Formula; Symmetry; Functional; Minimum interatomic distance [Å]
CuInTe₂ (copper indium telluride); C2/m; PBE; 2.778